Simulation summary

O vacancy decorated with 2 H near the interface of amorphous SiO2 on amorphous InGaZnO4 (model no. 2), 3.2 Å into the a-InGaZnO4 from interface 1 by HSE06 (remark: one site in one model; the passivant doesn't stay bonded at the defect) → net spin moment (charge state +3) 1 μB, largest Hirshfeld spin of one atom, on Ga (charge state +3) 0.49 μB